First-principles data

Task: estimate the WC result for PtCoO2 (R-3m, rhombohedral).
Answer: electronic DOS in a window of about ±0.4 eV centered on the Fermi energy 0.248 states/eV per atom

Task: estimate the HSE06 result for Hf2TiN3 (P2_1/m, monoclinic).
Answer: electronic DOS in a window of about ±0.4 eV centered on the Fermi energy 0.287 states/eV per atom

Task: estimate the HSE12s result for a neutral Sc vacancy (next to 2 C and 4 N) in Sc5CN4 (I4/m) (30-atom cell) (remark: doubtful: the run may have ended in a false, metastable or unconverged electronic or spin state).
Answer: electronic DOS in a window of about ±0.4 eV centered on the Fermi energy 0.196 states/eV per atom

Q: What does PBEsol give for Nb2VNi (Ama2)?
A: The electronic DOS in a window of about ±0.4 eV centered on the Fermi energy is 1.234 states/eV per atom, the isotropic shear modulus μ (Hill approximation) is 85.92 GPa, the Hill-averaged Young's modulus is 225.6 GPa, the largest normal-mode wavenumber at the simulation cell's Brillouin-zone center is 299.1 cm⁻¹, the energy relative to the composition-weighted average of V3Ni and Nb3Ni in their Pm-3n forms is 39.30 meV per atom and the ν_H is 0.313.

Q: What does r2SCAN give for a P dopant on an Ir site (P_Ir) in Ba2IrO4 (I4/mmm, tetragonal) (1 of 5 replaced)?
A: The electronic DOS in a window of about ±0.4 eV centered on the Fermi energy is 0.358 states/eV per atom.

Task: estimate the r2SCAN result for a neutral vanadium vacancy defect (Va_V) (site 1 of 2) in V4AuCuC2 (P-6m2, hexagonal) (cell size N_atoms = 32).
Answer: electronic DOS in a window of about ±0.4 eV centered on the Fermi energy 0.710 states/eV per atom

Q: What does r2SCAN give for Y3Pd8Au (Cm, monoclinic)?
A: The electronic DOS in a window of about ±0.4 eV centered on the Fermi energy is 0.446 states/eV per atom.

Task: estimate the PBEsol result for a neutral Sb vacancy defect (Vac_Sb) in Ti4SbN2S (P-6m2, hexagonal) (cell size N_atoms = 32).
Answer: electronic DOS in a window of about ±0.4 eV centered on the Fermi energy 0.550 states/eV per atom

Task: estimate the r2SCAN+SOC result for a neutral Ba vacancy defect (Vac_Ba) in BaPd2Ag4 (I4/mmm, tetragonal) (cell size N_atoms = 28).
Answer: electronic DOS in a window of about ±0.4 eV centered on the Fermi energy 0.354 states/eV per atom

Task: estimate the HSE12s result for a neutral Se vacancy defect (Vac_Se) (site 2 of 2) in ordered ScSe0.8S0.2 (Immm, orthorhombic) (cell size N_atoms = 30).
Answer: electronic DOS in a window of about ±0.4 eV centered on the Fermi energy 0.499 states/eV per atom

Q: What does HSE06 give for a neutral Nb-on-Hf antisite (Nb_Hf) in HfNb2VC4 (I4/mmm, tetragonal) (cell size N_atoms = 32)?
A: The electronic DOS in a window of about ±0.4 eV centered on the Fermi energy is 0.332 states/eV per atom.

Q: What does PBEsol give for Zr substituting for Ti in TiWAl6 (C2/m) (1 in 6)?
A: The electronic DOS in a window of about ±0.4 eV centered on the Fermi energy is 0.310 states/eV per atom.

Task: estimate the PBEsol result for a Pb dopant on a Sb site (Pb_Sb) in Zr5RuSb3 (P6_3/mcm, hexagonal) (1 of 12 replaced).
Answer: electronic DOS in a window of about ±0.4 eV centered on the Fermi energy 0.711 states/eV per atom

Q: What does PBEsol give for Y4Cu3Zn (P4/mmm)?
A: The electronic DOS in a window of about ±0.4 eV centered on the Fermi energy is 0.750 states/eV per atom.

Q: What does PBEsol give for a neutral Si vacancy in CeNi2Si2 (I4/mmm) (25-atom cell)?
A: The electronic DOS in a window of about ±0.4 eV centered on the Fermi energy is 1.817 states/eV per atom.

Q: What does vdW-DF give for a Pt dopant on a Ni site (Pt_Ni) in PdNiGe (P4/nmm, tetragonal) (1 of 8 replaced)?
A: The electronic DOS in a window of about ±0.4 eV centered on the Fermi energy is 0.234 states/eV per atom.